DFT results

[r2SCAN+rVV10] bare TiN(100), bis(ethylcyclopentadienyl)ruthenium adsorbed on a full inhibitor layer of benzaldehyde (bound by benzaldehyde → benzaldehyde*; 2.2 per nm²), less one molecule per cell,, 1.78 nm² cell (remark: not checked against measurements): non-dissociative adsorption energy (negative if bound) = -1.56 eV
[r2SCAN+rVV10] clean Ru(0001) surface, tricarbonyl(trimethylenemethane)ruthenium adsorbed on a full inhibitor layer of 1-hexene (bound by BuCHCH2 → C6H11* + ½ H2; 4.4 per nm²), 1.57 nm² cell (remark: not checked against measurements): non-dissociative adsorption energy (negative if bound) = -0.55 eV
[HSE06-D3(BJ)//r2SCAN+rVV10] hydroxylated monoclinic HfO2(-111), with 2.3 terminal OH and 2.3 bridging OH per nm², MoO2Cl2 adsorbed on a full inhibitor layer of butanethiol (bound by BuSH + OH* → C4H9S* + H2O; 3.8 per nm²), 1.31 nm² cell (remark: not checked against measurements): non-dissociative adsorption energy (negative if bound) = -1.46 eV
[r2SCAN+rVV10] OH-terminated amorphous SiO2 (4.1 OH nm⁻²), (1,3-cyclohexadiene)(methylcyclopentadienyl)iridium adsorbed on a full inhibitor layer of (dimethylamino)trimethylsilane (bound by SiMe3(NMe2) + H* → SiC3H9* + C2H7N; 2.8 per nm²), 1.45 nm² cell (remark: not checked against measurements; one patch of a glass that a learned potential made; the slab has a lower form): non-dissociative adsorption energy (negative if bound) = -0.63 eV
[r2SCAN+rVV10] clean W(110) surface, W(CO)6 adsorbed on a full inhibitor layer of aniline (bound by aniline → C6H6N* + ½ H2; 2.7 per nm²), 1.48 nm² cell (remark: not checked against measurements): non-dissociative adsorption energy (negative if bound) = -0.63 eV
[r2SCAN+rVV10] clean Cu(100) surface, Mo(CO)6 adsorbed, 1.01 nm² cell: non-dissociative adsorption energy (negative if bound) = -0.49 eV